DFT results

compound; symmetry; functional; remark; formation energy per atom [eV/atom]
SnPb2Se4; #8; DFT-LDA; doubtful: it includes the strain energy of another functional's geometry; -0.28
SrO3; #41; LAK; -; -1.61
Ga2PBi; #122; WC; doubtful: it includes the strain energy of another functional's geometry; -0.13
PtCu2; #141; GGA-PBEsol; -; -0.13
HgIn2PbICl3; #8; r²SCAN; -; -0.89
SrCa2Zn2Si2; #166; r²SCAN+SOC; doubtful: it includes the strain energy of another functional's geometry; -0.45
Na3HClF; #12; HSE; -; -1.59
Y6BSe3S2; C2/m; r²SCAN; -; -1.97
Zn7Ga3; P-1; GGA-PBEsol; -; 0.04
TbZn3; #62; GGA-PBEsol; -; -0.34
CsKC2; #62; SG4; doubtful: it includes the strain energy of another functional's geometry; 0.38
CuInO3; #160; r²SCAN; -; -1.15